r2SCAN gives Hf₂AlN MAX phase a magnetic moment of 0.0 μ_B/atom. HSE06 gives TiOS (I4/m) (temperature: 300) a component of the lattice thermal conductivity tensor along c at 300 K (DFT-HSE06, BTE) of 4.96 W/(m K). r2SCAN gives Ni₁₁GaGe₆O₂₄ (P-3m1) (remark: the magnetic order is undecided) a magnetic moment of 0.5 μ_B/atom. r2SCAN+rVV10 predicts that LiAl₃N₂O₂F₁₂ (R-3m) has a magnetic moment of 0.0 μ_B/atom.